Crystal & Space group & Theory & Heat of formation [eV atom⁻¹] \\
\hline
ordered Ca₀.₂Sr₀.₈ & R3̄m & PET-OMAD-S (machine-learned potential) & 0.01 \\